rev-vdW-DF2 predicts that the transition state for diffusion of O into the Al-terminated Al3Ti(110) surface (1.4 O atoms/nm², between its most stable site on the surface and that up to 2.15 Å deep) has a height of O above the clean surface's top atoms of -1.80 Å, a distance from O to the nearest Al of 1.83 Å, a distance from O to the nearest Ti of 2.01 Å and a Bader charge of O of -1.71 e.
rev-vdW-DF2 gives subsurface O_i in Rh(111) (least strongly bound atom of the O adlayer (5.3 nm⁻², 3 per cell), lowest-energy site at a depth of up to 2.15 Å, other adatoms remaining on the surface) a height of O above the clean surface's top atoms of -0.35 Å, a distance from O to the nearest Rh of 1.88 Å, a distance from O to the nearest other O of the layer of 3.84 Å and a Bader charge of O of -0.83 e.